| Compound | Space group | System | Method | Remark | Result |
|---|---|---|---|---|---|
| Ba3SrAs | R-3m | Rb substituting for Ba, 1 in 21 | r2SCAN | - | energy of substitution 0.9 eV |
| Ti2GaC MAX phase | P63/mmc | manganese dopant on a gallium site, 1 in every 8 substituted | r2SCAN+rVV10 | - | energy of substitution 1.6 eV |
| Hf2ZnC | - | thin (10-10)-oriented layer, with a thickness of about 8 Å, orientation given in the ordered crystal's own axes | PBEsol | - | DOS within ~0.2 eV of E_F 0.691 states/eV per atom |
| BiSb5SeTe8 | Cm | - | PET-MAD-S 1.6+D3(BJ) (machine-learned potential) | - | V/N 33 A^3/atom |
| TaMo2S6 | - | free-standing 2D crystal | PBEsol | - | DOS within ~0.4 eV of E_F 0.321 states/eV per atom |
| BaTiRhP2 | I-4m2 | (100) surface, 7.9 Å film | BEEF-vdW | - | calculated band gap 0.0 eV |
| Hf2IrSi2 | P4/mbm | (100) surface, 6.2 Å thick layer | r2SCAN | - | DOS within ~0.2 eV of E_F 0.607 states/eV per atom |
| Ca2VO3 | Immm | chlorine dopant on an oxygen site (site 1 of 2), 1 in every 24 substituted | r2SCAN+D3(BJ)-ATM | - | total spin magnetic moment of the cell 1 Bohr magnetons; maximum local spin moment 2.705 Bohr magnetons |
| YSc2N | R-3m | (11-20) surface, 9.7 Å film | r2SCAN+D3(BJ)+SOC | doubtful: it includes the strain energy of another functional's geometry | surface energy σ 1.5 J/m2 |
| La2RuZn3 | R-3m | neutral ruthenium-site vacancy, pure-element reservoirs, 24-atom supercell | BEEF-vdW | doubtful: it includes the strain energy of another functional's geometry | energy of formation 1.1 eV |
| AuCu | Pm-3m | (110) surface, 8.6 Å thick layer | EAM (force field) | - | surface energy σ 1.3 J/m2 |
| ScFe4As2 | P42/mnm | - | r2SCAN | - | DOS within ~0.4 eV of E_F 0.520 states/eV per atom; spin polarization near E_F -51.58 %; maximum local spin moment 2.723 Bohr magnetons |
| InGaAl4P6 | P3m1 | neutral P vacancy (site 4 of 6), 48-atom cell | r2SCAN | - | mean outward relaxation of the nearest neighbours around the defect -0.141 angstrom; largest displacement of a host atom 0.389 angstrom |
| PtAuAl4 | P4/mmm | neutral gold-site vacancy, pure-element reservoirs, 24-atom supercell | LDA | doubtful: it includes the strain energy of another functional's geometry | energy of formation 3.2 eV |
| Ir3InAl2 | P4/mmm | silver dopant on an indium site, 1 in every 4 substituted | PBEsol | - | DOS within ~0.4 eV of E_F 0.278 states/eV per atom |
| ordered Zr0.5Ti0.5O2 | Cm | - | optB88-vdW | doubtful: it includes the strain energy of another functional's geometry | formation energy referenced to the C2/m phases of TiO2 and ZrO2 27.90 meV atom⁻¹ |